Calculated properties

| crystal | system | theory | result |
|---|---|---|---|
| gaseous RuH(CO)⁺ | triplet, cation of: carbonylhydridoruthenium | ωB97X-D3(BJ) | Ru-H distance 1.553 Å; Ru-C distance 1.884 Å; C-Ru-H angle 78 degrees |
| gas-phase ligand exchange Ru(C2H5)Cp(CO)2 + AlH3 → RuHCp(CO)2 + AlH2(C2H5) | - | ωB97X-D3(BJ) | Ru-H distance (new bond in the first product) 1.58 Å; Ru-H Mayer bond order (new bond in the first product) 0.82; Hirshfeld charge on the Ru in the first product 0.26 e; Al-C distance (new bond in the second product) 1.95 Å; Al-C Mayer bond order (new bond in the second product) 1.03; Hirshfeld charge on the Al in the second product 0.51 e |